[PBEsol] Ag₂Se (space group Cmcm): density of states within about 0.2 eV of the Fermi level = 0.156 states/eV per atom, energy relative to the P212121 structure = 28.12 meV/atom
[HSE06] CHf₂In MAX phase, at 12 GPa: density of states within about 0.2 eV of the Fermi level = 0.196 states/eV per atom
[LDA] TiZnZr (space group I4mm): density of states within about 0.2 eV of the Fermi level = 1.142 states/eV per atom, mean Fermi velocity = 2.850 10⁵ m/s
[HSE06] GeMo₂Sn₃ (space group Fmm2), on the lattice of Mo2Sn3Pb: density of states within about 0.2 eV of the Fermi level = 0.254 states/eV per atom
[r²SCAN+rVV10] Hf₃PtRu₂ (space group P4/mmm): density of states within about 0.2 eV of the Fermi level = 0.533 states/eV per atom
[HSE06] Ta2V3 (space group Fmmm): density of states within about 0.2 eV of the Fermi level = 0.966 states/eV per atom
[HSE06] Al₃PtRhRu (space group Amm2), +3% biaxial strain in the (001) plane, other dimensions held: density of states within about 0.2 eV of the Fermi level = 0.165 states/eV per atom, energy relative to the unstrained cell = 35.25 meV/atom, mean in-plane stress, positive in tension = 13.03 GPa
[HSE06] Ag₄GaInZn₂ (space group Cmmm), +1.5% uniaxial strain along [001]: density of states within about 0.2 eV of the Fermi level = 0.248 states/eV per atom
[LDA] GaHf₂O (space group R3m): density of states within about 0.2 eV of the Fermi level = 0.771 states/eV per atom, mean Fermi velocity = 2.357 10⁵ m/s
[HSE06] NTi, +1% biaxial strain in the (111) plane: density of states within about 0.2 eV of the Fermi level = 0.327 states/eV per atom, mean Fermi velocity = 9.072 10⁵ m/s, energy relative to the unstrained cell = 3.730 meV/atom, mean in-plane stress, positive in tension = 6.185 GPa
[PBEsol] InNSn₃ (space group Pm3̄m): density of states within about 0.2 eV of the Fermi level = 0.474 states/eV per atom
[rVV10+U] GeSeSnTe (space group R3̄m): density of states within about 0.2 eV of the Fermi level = 0.015 states/eV per atom
[LAK] MgScZr (space group I4mm): density of states within about 0.2 eV of the Fermi level = 0.715 states/eV per atom, mean Fermi velocity = 2.869 10⁵ m/s
[PBEsol] CdCo₂O₃ (space group P3m1) (remark: not the ground state): density of states within about 0.2 eV of the Fermi level = 0.744 states/eV per atom, spin polarisation near the Fermi level = -73.00 %, shear modulus (Hill average) = 14.53 GPa, Young's modulus (Hill average) = 42.01 GPa, elastic constant C11 = 157.9 GPa, elastic constant C12 = 123.9 GPa
[PBEsol] MoSi2-type Au2Al (space group I4/mmm), +0.8% uniaxial strain along [110]: density of states within about 0.2 eV of the Fermi level = 0.242 states/eV per atom, mean Fermi velocity = 11.46 10⁵ m/s, energy relative to the unstrained cell = 0.396 meV/atom, uniaxial stress, positive in tension = 0.894 GPa
[vdW-DF2] CCu₂Sc₂ (space group R3̄m), on the lattice of Sc2Ag2C: density of states within about 0.2 eV of the Fermi level = 0.493 states/eV per atom
[HSE06] S₂TeY₃ (space group P3̄m1): density of states within about 0.2 eV of the Fermi level = 0.454 states/eV per atom
[WC] Al₂CuW (space group P4/mmm): density of states within about 0.2 eV of the Fermi level = 0.483 states/eV per atom, mean Fermi velocity = 5.902 10⁵ m/s
[PBEsol] Ge₂NbO₆Ti (space group R3): density of states within about 0.2 eV of the Fermi level = 0.464 states/eV per atom
[r²SCAN] Ge₂Ru₃Ta (space group P4/mmm), -0.8% uniaxial strain along [001]: density of states within about 0.2 eV of the Fermi level = 0.540 states/eV per atom, uniaxial stress, positive in tension = -1.888 GPa
[LDA] Bi₂CdGe (space group I4̄2d), on the lattice of CdPbBi2: density of states within about 0.2 eV of the Fermi level = 0.229 states/eV per atom
[PBEsol] AsBaFe₂P (space group I4mm), +1.5% uniaxial strain along [100]: density of states within about 0.2 eV of the Fermi level = 0.556 states/eV per atom, energy relative to the unstrained cell = 1.746 meV/atom, uniaxial stress, positive in tension = 2.151 GPa
[r²SCAN+D4] BrInO₄P₂ (space group P4/mmm): density of states within about 0.2 eV of the Fermi level = 0.110 states/eV per atom
[HSE06] BiPb₂Sr (space group P4/mmm), +1.6% biaxial strain in the (110) plane (remark: doubtful): density of states within about 0.2 eV of the Fermi level = 0.500 states/eV per atom